Computed values

Within vdW-DF-C09, tetragonal HgCaGe (P4/nmm) is found to have a D(E) averaged from about 0.2 eV below to about 0.2 eV above E_F of 0.260 states/eV per atom.
tetragonal Al6Ni4CoIr (I4mm) was studied in GGA-PBEsol (remark: without LO-TO splitting), where its highest phonon wavenumber at q = 0 (without LO–TO splitting) equals 377 cm⁻¹.
Within HSE, orthorhombic Ni4VHfSi4 (Cmmm) is found to have a D(E) averaged from about 0.2 eV below to about 0.2 eV above E_F of 0.260 states/eV per atom.
monoclinic In4SiS3 (P2/c) was studied in HISS+SOC (remark: doubtful: it includes the strain energy of another functional's geometry), where its total energy with respect to the I4/mmm-ordered phase equals 1.970 meV atom⁻¹.
tetragonal ZnCu2W (P4/mmm) was studied in PET-OMat-S (machine-learned potential), where its bulk modulus K equals 154 GPa.
tetragonal AlCu4Y5 (P4/mmm) (lattice parameters set to Sc5Cu4Al values) was studied in r²SCAN, where its mean distance to the closest neighbouring atom equals 2.815 angstrom and its average distance from the Y site to the atoms in its nearest-neighbour shell equals 2.914 angstrom.
Within LAK, tetragonal InCu2Sc2 (P4/mbm) is found to have a volume of 18.8 Å3/atom.
Mg6LaSc (P4/mmm) was studied in r²SCAN, where its E_f equals -0.08 eV atom⁻¹.
Within GGA-PBEsol, tetragonal ordered In0.5Ga0.5Bi (I-42d) (under biaxial strain of +3.6% in the (001) plane) is found to have a volume of 35.4 Å3/atom.
Within DFT-LDA, C2N4O4S3 (C2/c) (-3% biaxial strain in the (001) plane, other dimensions held) is found to have a calculated lowest direct bandgap of 1.732 eV.
Within GGA-PBEsol, monoclinic Sn2S3 (C2/m) is found to have a D(E) averaged from about 0.2 eV below to about 0.2 eV above E_F of 0.442 states/eV per atom.
Within GGA-PBEsol, CuAu-ordered In0.5Ga0.5P (under biaxial strain of +2.4% in the (001) plane) is found to have a hole effective mass m_h* harmonically averaged over directions of 0.160 m₀, a strain energy of 8.216 meV atom⁻¹ and an average in-plane normal stress (+ tensile, − compressive) of 2.423 GPa.
Cd4PbS5 (R3m) was studied in evGW0@r2SCAN, where its calculated lowest direct bandgap equals 2.321 eV.
orthorhombic Mo13Cu3 (Amm2) (lattice parameters set to Ti3Mo13 values) was studied in r²SCAN, where its D(E) averaged from about 0.4 eV below to about 0.4 eV above E_F equals 0.801 states/eV per atom.
Within DFT-LDA, tetragonal CoCeSi (P4/nmm) is found to have a D(E) averaged from about 0.2 eV below to about 0.2 eV above E_F of 2.311 states/eV per atom, a DOS spin polarization near E_F of 56.12 % and a highest spin magnetic moment among all atomic sites of 0.478 Bohr magnetons.
Within PET-OMat-S (machine-learned potential), orthorhombic CoMoSi (Pnma) is found to have a softest optical mode frequency at q = 0 (negative if unstable) of 139.3 cm⁻¹.